Computed values

| formula | case | theory | remark | Rh–N(amine) Wiberg bond index | Rh–ligand alcohol OH Wiberg bond index | lowest Wiberg index between rhodium and an aqua ligand | largest Rh–water Wiberg bond order |
|---|---|---|---|---|---|---|---|
| [Rh(C2H7NO)(H2O)4]3+ (solvent: water) | octahedral, singlet, ligand bound by 1 alcohol OH and 1 amine N, protonated at coordinated alcohol O; ligand, in any protonation state: ethanolamine | ωB97M-V/SMD//B3LYP-D4 with no outer waters | a structure keeps a stray imaginary mode | 0.55 | 0.37 | 0.28 | 0.36 |